First-principles data

bilayer of a-HfO$_2$ on top of a-Al$_2$O$_3$, O atom (bonded to 1 Al at 1.76 Å and 3 Hf at 1.98 to 2.77 Å; 2.2 Å from the defect's centre; 0.3 Å into the amorphous HfO2 from the interface) at an O vacancy (charge 0; 0.5 Å into the amorphous Al2O3 from the interface) in a stack | DFT-HSE06 (remark: one small model of the interface) | ground-state intrinsic atomic orbital charge q$_{IAO}$ of O -0.81 e
bilayer of a-ZrO$_2$ on top of a-Al$_2$O$_3$, O atom (bonded to 3 Al at 1.85 to 1.99 Å; 3.4 Å from the defect's centre; 1.6 Å into the amorphous Al2O3 from the interface) at interstitial H (charge +1; 2.2 Å into the amorphous Al2O3 from the interface) in a stack | DFT-HSE06 (remark: one small model of the interface; includes a wider rearrangement of the stack) | ground-state intrinsic atomic orbital charge q$_{IAO}$ of O -0.86 e
SiO$_2$/Si(001) (model 3), O atom (bonded to 2 Si at 1.61 to 1.62 Å with an angle of 136°; 5.3 Å into the amorphous SiO2 from the interface) in a stack | DFT-HSE06 (remark: one small model of the interface) | ground-state intrinsic atomic orbital charge q$_{IAO}$ of O -0.92 e
monoclinic HfO$_2$(001)/amorphous SiO$_2$ stack, O atom (bonded to 1 H at 0.96 Å and 3 Hf at 2.18 to 2.28 Å; bonded to the added H; 4.5 Å into the monoclinic HfO2 from the interface) at interstitial H (charge +1; 4.8 Å into the monoclinic HfO2 from the interface) in a stack | DFT-HSE06 (remark: one small model of the interface) | ground-state intrinsic atomic orbital charge q$_{IAO}$ of O -0.73 e
HfO2/SiO2 on Si(001), O atom (bonded to 2 Si at 1.64 to 1.68 Å with an angle of 126°; 2.7 Å from the defect's centre; 1.8 Å into the amorphous SiO2 from the SiO2/HfO2 interface nearest the channel's lower face) at an O vacancy (charge 0; 1.3 Å into the amorphous SiO2 from the Si/SiO2 interface at the channel's lower face) in a stack | DFT-HSE06 (remark: one small model of the interface) | ground-state intrinsic atomic orbital charge q$_{IAO}$ of O -0.89 e
bilayer of a-Al$_2$O$_3$ on top of a-InGaZn$_4$O$_7$, O atom (bonded to 1 Ga at 1.92 Å, 1 In at 2.17 Å and 2 Zn at 2.21 to 2.29 Å; 6.4 Å into the amorphous InGaZn4O7 from the interface) in a stack | DFT-HSE06 (remark: one small model of the interface) | ground-state intrinsic atomic orbital charge q$_{IAO}$ of O -0.96 e
amorphous HfO2 on monolayer MoS2, O atom (bonded to 2 Hf at 1.94 to 1.99 Å with an angle of 110°; 0.0 Å from the defect's centre; 1.2 Å into the amorphous HfO2 from the interface) at an O dangling bond (backed by two Hf) (charge -1; 1.2 Å into the amorphous HfO2 from the interface) in a stack | HSE06 on HSE06+D3(BJ) geometries (remark: one small model of the interface) | ground-state intrinsic atomic orbital charge q$_{IAO}$ of O -0.76 e
4H-SiC/SiO$_2$ heterostructure formed on the polar faces, O atom (bonded to 1 H at 0.96 Å and 1 Si at 1.60 Å with an angle of 120°; 3.3 Å into the amorphous SiO2 from the interface at the Si face (0001) of 4H-SiC) in a stack | DFT-HSE06 (remark: one small model of the interface) | ground-state intrinsic atomic orbital charge q$_{IAO}$ of O -0.85 e
model 2 of the amorphous SiO$_2$/amorphous InGaZnO$_4$ heterostructure, O atom (bonded to 2 Si at 1.67 to 1.72 Å and 1 In at 2.28 Å; 4.9 Å from the defect's centre; 1.8 Å into the amorphous SiO2 from the interface) at an O vacancy (charge +2; 0.4 Å into the amorphous SiO2 from the interface) in a stack | DFT-HSE06 (remark: one small model of the interface; includes a wider rearrangement of the stack) | ground-state intrinsic atomic orbital charge q$_{IAO}$ of O -0.88 e
bilayer of a-HfO$_2$ on top of a-InGa$_3$Zn$_2$O$_8$, O atom (bonded to 2 Ga at 1.87 to 1.89 Å, 1 Zn at 2.13 Å and 1 In at 2.48 Å; 2.8 Å from the defect's centre; 5.0 Å into the amorphous InGa3Zn2O8 from the interface) at an O vacancy (charge +2; 2.5 Å into the amorphous InGa3Zn2O8 from the interface) in a stack | DFT-HSE06 (remark: one small model of the interface; includes a wider rearrangement of the stack) | ground-state intrinsic atomic orbital charge q$_{IAO}$ of O -0.88 e